bare wurtzite ZnO(10-10), Mo atom (bonded to 6 F, and to O of the surface) of intact adsorbed MoF6, coverage 0.75 per nm²
functional: r²SCAN ΔSCF on r²SCAN+rVV10 geometries
remark: not checked against measurements; at best metastable, as a reacted form is lower; a bond of the surface opens; less sure, as electrons probably drifted into a level that the hole pulls down; less sure for a transition metal in a compound
Mo 3d5/2 CLS relative to Mo coordinated to 6 F in an isolated MoF6 molecule: -4.62 eV
Mo 3d5/2 core-level shift minus its initial-state part, relative to Mo bonded to 6 F in gas-phase MoF6: -2.96 eV